At the LDA level, Sr2Ca2Si3GeN4 (No. 6) (remark: doubtful: it includes the strain energy of another functional's geometry) shows a ΔE_mix vs. P21/m SrCaGe2N2 and P21/m SrCaSi2N2 of 6.112 meV atom⁻¹.
According to N12, Sr2Ca2SiGe3N4 (Pm) (remark: doubtful: the cell and its end members may not have kept one structure) has a ΔE_mix vs. P21/m SrCaGe2N2 and P21/m SrCaSi2N2 of 8.331 meV atom⁻¹.